DFT results

Compound	Symmetry	System	Functional	Calculated largest eigenvalue gap in the neighborhood of the Fermi level [eV]	Calculated energy of the lowest unoccupied state relative to the highest occupied state [eV]
copper vanadium selenide	P-43m	As_{Se} defect, x_As = 6.25%	PBEsol	0.671	0.000